First-principles data

Calculations on Mg3Zr5 (Pmm2) with DFT-r2SCAN yield a density of 4.78 g/cm3, an energy relative to the most stable decomposition products of 54 meV atom⁻¹, a cohesive energy of 4.16 eV per atom and a density of states at the Fermi energy of 0.77 per eV per atom.
Calculations on Heusler Ni2ZrGa (Fm-3m) (no spin) with DFT-r2SCAN yield a density of 8.30 g/cm3, a cohesive energy of 4.98 eV per atom and a density of states at the Fermi energy of 0.803 per eV per atom.
With r2SCAN+rVV10, we obtain for Na3Zn2O4 (Pnnm) a density of 4.01 g/cm3, an energy relative to the most stable decomposition products of 60 meV atom⁻¹, a cohesive energy of 3.48 eV per atom and a density of states at the Fermi energy of 0.41 per eV per atom.
With r2SCAN+rVV10, we obtain for NaMgAs (P4/nmm) a density of 3.01 g/cm3, an energy relative to the most stable decomposition products of -97 meV atom⁻¹ and a cohesive energy of 2.79 eV per atom.
With DFT-r2SCAN, we obtain for Ba4PdTaO8 (Cmmm) a density of 7.10 g/cm3 and a cohesive energy of 5.77 eV per atom.
Calculations on Ba3Au3Zn2 (Cmcm) with DFT-r2SCAN yield a density of 7.95 g/cm3, an energy relative to the most stable decomposition products of 26 meV atom⁻¹, a cohesive energy of 3.03 eV per atom and a density of states at the Fermi energy of 0.67 per eV per atom.
With DFT-r2SCAN, we obtain for Li2Ta4O11 (R-3c) a density of 7.43 g/cm3, an energy relative to the most stable decomposition products of 31 meV atom⁻¹ and a cohesive energy of 6.88 eV per atom.
Calculations on Sc3InS6 (I41/amd) with r2SCAN+rVV10 yield a density of 3.23 g/cm3, an energy relative to the most stable decomposition products of 20 meV atom⁻¹ and a cohesive energy of 5.19 eV per atom.
With DFT-r2SCAN, we obtain for Th4GeAs3 (Pm-3m) a density of 9.27 g/cm3, an energy relative to the most stable decomposition products of -3 meV atom⁻¹, a cohesive energy of 5.98 eV per atom and a density of states at the Fermi energy of 0.51 per eV per atom.
Calculations on AgUF6 (P42/mcm) with DFT-r2SCAN yield a density of 5.99 g/cm3, an energy relative to the most stable decomposition products of -55 meV atom⁻¹ and a cohesive energy of 4.88 eV per atom.
Calculations on ruthenium tetraboride (Pmmn) with r2SCAN+rVV10 yield a density of 5.96 g/cm3, an energy relative to the most stable decomposition products of 96 meV atom⁻¹, a cohesive energy of 6.47 eV per atom and a density of states at the Fermi energy of 0.05 per eV per atom.
With DFT-r2SCAN, we obtain for HfZrO4 (P-1) a density of 7.93 g/cm3, an energy relative to the most stable decomposition products of 1 meV atom⁻¹ and a cohesive energy of 7.68 eV per atom.
With DFT-r2SCAN, we obtain for Zr2TcTl (Fm-3m) a density of 10.02 g/cm3, an energy relative to the most stable decomposition products of 199 meV atom⁻¹, a cohesive energy of 5.05 eV per atom and a density of states at the Fermi energy of 0.54 per eV per atom.
With r2SCAN+rVV10, we obtain for HgIn2O4 (Fd-3m) a density of 8.29 g/cm3, an energy relative to the most stable decomposition products of 25 meV atom⁻¹ and a cohesive energy of 3.93 eV per atom.
With DFT-r2SCAN, we obtain for CrIrO4 (Cmmm) a density of 8.42 g/cm3, an energy relative to the most stable decomposition products of 2 meV atom⁻¹, a cohesive energy of 5.24 eV per atom and a density of states at the Fermi energy of 0.28 per eV per atom.
Calculations on BaGeTeO6 (P312) with DFT-r2SCAN yield a density of 5.44 g/cm3, an energy relative to the most stable decomposition products of -55 meV atom⁻¹ and a cohesive energy of 4.76 eV per atom.